DFT results

Task: estimate the PBEsol result for a neutral v(Te) center in La2PTe (space group R-3m) (28 atoms/cell).
Answer: density of electronic states g(E) within roughly 0.4 eV on either side of the Fermi level 0.525 states/eV per atom

Task: estimate the HISS result for a Ru(Ir) center in MgIrZn2 (space group I4/mmm) (1 of 9 replaced).
Answer: density of electronic states g(E) within roughly 0.4 eV on either side of the Fermi level 0.275 states/eV per atom

Q: What does optB88-vdW give for a Sn(In) center in Ti2InN MAX phase (1 of 8 replaced)?
A: The density of electronic states g(E) within roughly 0.4 eV on either side of the Fermi level is 0.555 states/eV per atom.

Task: estimate the PBEsol result for a Hf(Al) center in D03 triiron aluminide (1 of 8 replaced).
Answer: density of electronic states g(E) within roughly 0.4 eV on either side of the Fermi level 1.011 states/eV per atom, spin polarization ratio near the Fermi energy -19.15 %, total spin magnetic moment of the cell 45.29 Bohr magnetons and largest on-site spin moment 2.353 Bohr magnetons

Q: What does optPBE-vdW give for In3AsSb2 (space group C2/m)?
A: The density of electronic states g(E) within roughly 0.4 eV on either side of the Fermi level is 0.415 states/eV per atom.

Q: What does vdW-DF3-opt1 give for a W(V) center in Ta6VRu (space group I4/mmm) (1 of 4 replaced)?
A: The density of electronic states g(E) within roughly 0.4 eV on either side of the Fermi level is 0.902 states/eV per atom.

Task: estimate the r2SCAN+D3(BJ)-ATM result for Zn substituting for In (6-fold site) in In3S4 (space group I41/amd) (1 in 12).
Answer: density of electronic states g(E) within roughly 0.4 eV on either side of the Fermi level 0.273 states/eV per atom

Q: What does HSE06 give for an In(Ga) center (5-fold site) in Ca2CuGa3Al4 (space group C222) (1 of 9 replaced)?
A: The density of electronic states g(E) within roughly 0.4 eV on either side of the Fermi level is 0.220 states/eV per atom.

Q: What does r2SCAN+rVV10 give for CoPdZn6 (space group P4/mmm)?
A: The density of electronic states g(E) within roughly 0.4 eV on either side of the Fermi level is 0.472 states/eV per atom.

Q: What does vdW-DF-cx give for a neutral Bi(Ag) center (site 2 of 2) in MgAg6Bi (space group P-6m2) (24 atoms/cell)?
A: The density of electronic states g(E) within roughly 0.4 eV on either side of the Fermi level is 0.310 states/eV per atom.

Task: estimate the BEEF-vdW result for an Ag(Rh) center in Ir2RhGa4 (space group I4/mmm) (1 of 4 replaced).
Answer: density of electronic states g(E) within roughly 0.4 eV on either side of the Fermi level 0.440 states/eV per atom

Q: What does PBEsol give for a W(Ga) center in MAX-phase Ti2GaC (1 of 8 replaced)?
A: The density of electronic states g(E) within roughly 0.4 eV on either side of the Fermi level is 0.526 states/eV per atom.

Task: estimate the AM05 result for a Si(In) center (next to 8 In and 4 Sn) in In3Sn4 (space group I4/mmm) (1 of 15 replaced).
Answer: density of electronic states g(E) within roughly 0.4 eV on either side of the Fermi level 0.475 states/eV per atom

Task: estimate the r2SCAN result for Y6GaTe5 (space group C2/m).
Answer: density of electronic states g(E) within roughly 0.4 eV on either side of the Fermi level 0.426 states/eV per atom

Task: estimate the HSE06 result for Ti2Cu3Ga (space group P2/m).
Answer: density of electronic states g(E) within roughly 0.4 eV on either side of the Fermi level 0.400 states/eV per atom, spin polarization ratio near the Fermi energy -4.15 % and largest on-site spin moment 1.217 Bohr magnetons

Q: What does PBEsol give for a neutral v(In) center (site 2 of 2) in Au2In2BiSb (space group P-4m2) (24 atoms/cell)?
A: The density of electronic states g(E) within roughly 0.4 eV on either side of the Fermi level is 0.428 states/eV per atom.

Q: What does r2SCAN give for Be substituting for Si in CrB-type ScSi (space group Cmcm) (3.12% Be)?
A: The density of electronic states g(E) within roughly 0.4 eV on either side of the Fermi level is 0.497 states/eV per atom.

Q: What does r2SCAN give for Hf4Co7Ge6 (space group Im-3m)?
A: The density of electronic states g(E) within roughly 0.4 eV on either side of the Fermi level is 0.486 states/eV per atom.

Task: estimate the PBEsol result for a Sn(Al) center in Mg3Zn8Al (space group R3m) (1 of 4 replaced) (remark: doubtful).
Answer: density of electronic states g(E) within roughly 0.4 eV on either side of the Fermi level 0.276 states/eV per atom

Task: estimate the r2SCAN+rVV10 result for a neutral Ti vacancy (next to 4 Al and 8 Ti) in Ti4CuAl (space group P4/mmm) (24-atom cell).
Answer: density of electronic states g(E) within roughly 0.4 eV on either side of the Fermi level 0.841 states/eV per atom

Task: estimate the HSE06 result for a Si(As) center (site 2 of 4) in Ga3Al4N3As4 (space group Imm2) (x_Si = 25%) (remark: doubtful).
Answer: density of electronic states g(E) within roughly 0.4 eV on either side of the Fermi level 0.096 states/eV per atom

Task: estimate the optB88-vdW result for Y2AgSn (space group P4/mmm).
Answer: density of electronic states g(E) within roughly 0.4 eV on either side of the Fermi level 0.801 states/eV per atom

Q: What does HSE06 give for MgLaPt4Al2 (space group R-3m)?
A: The density of electronic states g(E) within roughly 0.4 eV on either side of the Fermi level is 0.323 states/eV per atom.

Task: estimate the r2SCAN result for a neutral v(Zn) center in CaAuZn2Ge (space group I4mm) (25 atoms/cell).
Answer: density of electronic states g(E) within roughly 0.4 eV on either side of the Fermi level 0.363 states/eV per atom